First-principles data

a free-standing (111) slab of polar orthorhombic (Pca21) ZrO2 with 6 cation layers (polar axis c, with 1 × (OH⁻ added on the positive face and H⁺ added on the negative face), doped with 1 Sr for Zr and 1 O vacancy per 46 Å² cell, dopants in the middle layers) was studied in r²SCAN on r²SCAN+rVV10 geometries (remark: not checked against measurements; the doped film is only metastable), where its energy of solution of rock-salt SrO with formation of monoclinic ZrO2 equals 0.992 eV per Sr.